formula & case & method & remark & log10 uptake rate on W(110) minus log10 uptake rate on Si3N4 at 150 °C & log10 uptake rate on W(110) minus log10 uptake rate on Si3N4 at 250 °C & log10 uptake rate on W(110) minus log10 uptake rate on Si3N4 at 350 °C \\
\hline
clean W(110) vs. a-Si3N4 bearing 4.3 NH2/nm² and 4.3 NH/nm² & initial uptake of Mo(CO)6 after the inhibitor aniline (100 Pa; a full layer wherever it stays), precursor gas at 10 Pa & transition-state theory on r2SCAN+rVV10 (no better than guessing on published processes) & this method missed its lab check on sticking probabilities; first steps on ideal surfaces, not a film's selectivity; one patch of a glass that a learned potential made; the slab has a lower form; this approach missed its lab check on selectivity; uptake on W(110) may be too high & 11.8 & 10.3 & 9.3 \\